an SnS-type monolayer of GeS, at -2% biaxial strain, relaxed from a polar start by r²SCAN (remark: not checked against measurements) => armchair-direction 2D stress (positive in tension) -0.79 N/m, σ_2D along the zigzag direction (tensile > 0) -1.54 N/m
InGaZnO<sub>4</sub> (IGZO) (P2/m, #10), Li-on-Zn substitution (LiZn), -1 charge state, Ga and Zn arranged in ordered rows by r²SCAN => Bader partial charge q on one indium atom lying 3.5 Å from the defect center 1.93 e
bare Mo(110), reaction Hhfac → hfac* + H* (by O-H scission; Hhfac = hexafluoroacetylacetone (enol)), 1.12 nm² cell, gas at 10 Pa by transition-state theory on optB88-vdW//r2SCAN+rVV10 (remark: r2SCAN+rVV10 missed its lab check on sticking probabilities; a lower path may exist; with estimated vibrations) => log10 of the net rate per site in s⁻¹ at 150 °C, for this reaction in the absence of competing ones 4.1, log10 of the net rate per site in s⁻¹ at 250 °C, for this reaction in the absence of competing ones 4.2, log10 of the net rate per site in s⁻¹ at 350 °C, for this reaction in the absence of competing ones 4.2, log10 of the net rate per site in s⁻¹ at 450 °C, for this reaction in the absence of competing ones 4.1
zincblende gallium arsenide (F-43m, #216), Cu-on-Ga substitution (CuGa), charge state -2, free-carrier scattering neglected, defect concentration 1 × 10²⁰ cm⁻³, T = 300 K, RTA by PBEsol (partly with r2SCAN force constants) + T-matrix and Boltzmann transport (remark: the same calculation in r2SCAN missed its lab check on dopants that give free carriers; the defect's scattering is probably a little low; the change in the bonds probably reaches beyond the atoms calculated) => frequency below which phonons carry 50% of the heat 1.5 THz, mean free path below which phonons carry 50% of the heat 220 nm
hexagonal gallium nitride, Cr-on-Ga substitution (CrGa), charge 0, spin 3/2, about C1 symmetry, nucleus: Ga with 4 N at 1.95 Å, 3.2 Å from the atom with the most spin by PBEsol on HSE06 geometries (remark: the isotropic part lacks core polarization) => gallium-69 contact hyperfine constant 27.0 MHz, dipolar hyperfine coupling T(⁶⁹Ga) (A∥ = A<sub>iso</sub> + 2T) 1.27 MHz
silanol-terminated SiO<sub>2</sub> (α-cristobalite, (101) face) with 4.9 single ≡Si–OH sites per nm², O atom (in C6H17HfN2O2; bonded to H, O and Hf; donating an H bond to O) of the adsorbed product of the step O-Hf(NEtMe)3* + H2O2 → O-Hf(NEtMe)2(OOH)* + HNEtMe (earlier: Hf(NEtMe)4 binds at O-H and loses NEtMe as HNEtMe), coverage 0.61 × 10¹⁴ cm⁻² by r2SCAN on r2SCAN+rVV10 geometries (remark: the product may have lower forms) => initial-state Bader charge of O (no core hole) -0.73 e
first transition state in the aqueous cleavage of the Si-N bond of SiH2(NH2)-NHSiH3 (a cluster model of hydrogen-rich nitride or polysilazane) by HF2⁻, 3 further explicit waters, etchant at 1 mol/L, associative path; at this point: Si-F forms by B3LYP-D4/C-PCM => interatomic distance r(Si-N) for the bond to the departing group 1.706 Å, absolute value of the imaginary frequency 96 cm^-1, forming Si–F bond distance 2.470 Å, forming bond–leaving group bond angle 77 degrees
solid Al2(tBu)4(CH5N2)2 (CH5N2 has SMILES C[N-]N), molecular crystal, SG P21/c, 2 f.u./primitive cell, disordered structure treated as ordered by rev-vdW-DF2 => calculated density 1.055 g/cm^3, unit-cell length along the unique axis 11.946 Å
monoclinic HfO<sub>2</sub>(-111) hydroxylated to 2.3 bridged and 2.3 terminal OH groups/nm², surface O atom (bonded to 2 Hf, and to C of the adsorbate; 0.6 Å below the adsorbate-free surface's top heavy atom) beside intact adsorbed hexafluorobutadiene, coverage 0.76 × 10¹⁴ cm⁻² by r2SCAN ΔSCF on r2SCAN+rVV10 geometries (remark: its lab check passed, but had no case like this; a bond of the surface opens) => O 1s binding energy (referenced to the vacuum level of the adsorbate-free surface, calibrated to one measured line) 536.94 eV, ΔBE(O 1s) vs. the substrate peak 1.74 eV, initial-state contribution to the O 1s core-level shift relative to the substrate peak 0.81 eV, final-state term of ΔE<sub>B</sub>(O 1s) relative to the substrate peak 0.93 eV
a-Si<sub>3</sub>N<sub>4</sub> with 4.3 NH<sub>2</sub>/nm² and 4.3 NH/nm², reaction [C6H4N3]* + MoO2Cl2 → Cl* + [C6H4N3]MoO2Cl at a full inhibitor layer of benzotriazole (bound by benzotriazole + NH2* → C6H4N3* + NH3; 3.4 per nm²), less one molecule per cell,, lateral cell area: 1.16 nm² by HSE06-D3(BJ)//r2SCAN+rVV10 (remark: not checked against measurements; its edge-sharing tetrahedra may be unusually reactive; one patch of a glass that a learned potential made; the slab has a lower form) => ΔE, separated reactants → adsorbed products -0.42 eV, ΔE<sub>r</sub> for non-interacting reactants going to non-interacting products 0.49 eV
Ru(0001) (clean surface), reaction MoCl5 → MoCl4* + Cl* at a full inhibitor layer of ethanol (bound by EtOH → C2H5O* + ½ H2; 5.7 per nm²), less one molecule per cell,, lateral cell area: 1.57 nm² by optB88-vdW//r2SCAN+rVV10 (remark: not checked against measurements; an unconfirmed saddle; the inhibitors move aside, over an unknown barrier) => ΔE<sub>TS</sub> (vs. separated reactants) -3.71 eV, surface reaction barrier starting from the adsorbed state 0.54 eV, shift of the transition-state energy by the inhibitor, inhibited less uninhibited surface, each at its best site 1.25 eV
Y<sub>3</sub>Zn<sub>11</sub> (Immm, #71), structure optimized with r2SCAN, axes chosen so that c > b > a by r2SCAN + Boltzmann transport with a constant mean free path (remark: this method missed its lab check; a component's sign depends on the scattering that is assumed) => ordinary R<sub>H</sub> (B ∥ a, B → 0, 295 K) 4.12 ×10⁻¹⁰ m³/C, normal Hall coefficient at 295 K (low field along b, negative for n-type conduction) 0.135 ×10⁻¹⁰ m³/C, R<sub>H</sub> (ordinary, B → 0, B ∥ c, T = 295 K, negative if electron-like) 0.779 ×10⁻¹⁰ m³/C, low-field ordinary Hall constant at 295 K, averaged over field directions (positive if hole-like) 1.68 ×10⁻¹⁰ m³/C
added Mo atom in a-TiO<sub>2</sub>, mean over the most stable site of each cell by r²SCAN (remark: not checked against measurements; a learned potential made the glass) => charge-state transition level (+6/+5) referenced to the VBM 2.04 eV
Ir(111)-(2×2)-O (θ = 1/4, fcc sites), C atom (bonded to 3 H and N; one of 3 alike) of intact adsorbed NMe3, coverage 0.98 × 10¹⁴ cm⁻² by PBEsol ΔSCF on r2SCAN+rVV10 geometries (remark: its lab check passed, but had no case like this) => C 1s core-level binding energy relative to E<sub>F</sub> (calibrated against one experimental peak) 285.04 eV
H-terminated Si<sub>0.5</sub>Ge<sub>0.5</sub>(100)-(2×1) with one H per dimer atom, reaction Si-H* + ZnEt2 → Si-ZnEt* + C2H6 (ligand exchange on a hydrogen-ended surface), 1.22 nm² slab cell by ωB97M-V//r2SCAN+rVV10 (remark: not checked against measurements; one random arrangement of the alloy) => barrier height referenced to the adsorbed state 1.67 eV, relative energy of the transition state (zero = separated reactants) 1.08 eV, reverse barrier height with respect to the products in their adsorbed state 2.44 eV, maximum uphill energy along the full pathway through desorption, from any state to any later one 1.67 eV
Mo((CH3)3CN)2(CH3NCH2)(N(CH3)2) adsorbed on Si-terminated Mo3Si(110) by RPBE//rev-vdW-DF2 (remark: the same calculation in rev-vdW-DF2 missed its lab check) => E<sub>f</sub> (vs. Mo(s), CH<sub>4</sub>(g), NH<sub>3</sub>(g), H<sub>2</sub>(g)) 13.54 eV
substrate-free ZrO<sub>2</sub> film 3 cation layers thick, cut parallel to the (211) plane of the antipolar Pbca crystal, indexing cell: 10.1 × 5.3 × 5.1 Å, adsorbates: none by LDA on r2SCAN+rVV10 geometries (remark: not checked against measurements) => surface formation energy (mean of both faces) 1.44 J/m^2, E − E(bulk monoclinic P21/c) 706.8 meV per cation, energy of the uncleaved crystal above the bulk monoclinic phase (space group P21/c) 26.4 meV per cation, magnitude of the vacuum-level step across the film 0.00 eV
As on Ga's site near the interface of Al2O3 on As-terminated In0.5Ga0.5As(001), 2.2 Å into the In0.5Ga0.5As from interface 2, the lower As-terminated (001) face of In0.5Ga0.5As against Al2O3, at a site bonded to 4 As, Fermi level at the VBM of In0.5Ga0.5As, against grey As and α-Ga by HSE06 (remark: one site in one model; a hybrid's energy for a metal is a doubtful reference; not checked against measurements) => formation energy of the +1 charge state 1.12 eV, formation energy of the 0 charge state 1.41 eV
w-Al<sub>0.67</sub>Sc<sub>0.33</sub>N(0001) capacitor (Pt(111) electrodes, shorted, V = 0), 8 cation planes thick, ordered alloy with zigzag chains of the rarer cation, fcc Pt strained to fit the film, abrupt single-domain model, with 1/3 H added for each outermost cation at its top interface, at the bottom electrode by PBEsol on r2SCAN+rVV10 geometries (remark: the same calculation in r2SCAN+rVV10 missed its lab check; includes any change in the interface's bonding) => ferroelectric modulation of the electron barrier height (polarisation away from minus towards the electrode) -0.29 eV
B in place of Al paired with Sc in place of Al at the 180° domain wall on (21-30) in wurtzite AlN, an IDB* with a kink every 2½ cells, whose step moves those kinks, charge 0, defect at (0.333, 0.667, 0) and (-0.333, 0.333, -0.5) of the non-polar parent's cell, one defect per 82 Å² of wall by LDA on r2SCAN+rVV10 geometries (remark: not checked against measurements) => E<sub>b</sub> to the domain wall (positive if attractive) 0.153 eV, absolute difference in defect energy between the two domains 0.088 eV
amorphous TiO2 with 4.1 OH per nm², reaction MoCl5 → MoCl4* + Cl* at a full inhibitor layer of butylphosphonic acid (bound by BuPO3H2 + OH* → PC4H10O3* + H2O; 3.4 per nm²), less one molecule per cell,, 1.46 nm² cell, gas at 10 Pa by transition-state theory on HSE06-D3(BJ)//r2SCAN+rVV10 (remark: not checked against measurements; from a constrained structure, not a true saddle; one patch of a glass that a learned potential made; the reference layer relaxed to a lower form; with estimated vibrations) => decadic logarithm of the rate coefficient in s⁻¹ for reaction out of the adsorbed state at 400 °C 4.2
a-InGaO (In:Ga = 3:1), O atom (neighbours In at 2.12 Å (which has 5 O), In at 2.16 Å (5 O), In at 2.27 Å (5 O), In at 2.34 Å (4 O); 3.14 Å from the defect) at an O vacancy holding one H (charge -1; as H on metal; the missing O was bonded to 4 In; nearest metals Ga at 1.6 Å, In at 2.2 Å, In at 2.3 Å, In at 2.6 Å and In at 3.7 Å) by HSE06 on r2SCAN geometries (remark: such values missed their lab check; a learned potential made the glass; it may ionize in a larger cell; metals trap two of the electrons, and in HSE06 such forms are almost never as stable as charge +1) => ¹⁷O NMR quadrupolar coupling parameter C_Q -2.41 MHz, EFG tensor asymmetry 0.73
Ti-site Ir in amorphous Ti<sub>42</sub>C<sub>17</sub>N<sub>41</sub>, averaged over the different sites by r²SCAN (remark: a learned potential made the glass) => electrons lost by Ir according to Bader charge analysis 0.47 e, V<sub>Bader</sub>(Ir) 16.2 Å³, magnetic moment of Ir 0.0 Bohr magnetons, d<sub>min</sub>(Ir–X), X = any neighbouring atom 1.98 Å
reaction 2/3 Ru3(CO)12(g) + 3 SiH4(g) → Ru2Si3(s) + 8 CO(g) + 6 H2(g) by ωB97M(2) with measured sublimation enthalpies and rev-vdW-DF2's formation energy of the solid (remark: the same calculation in ωB97M-V missed its lab check) => enthalpy of reaction at 298 K 1.41 eV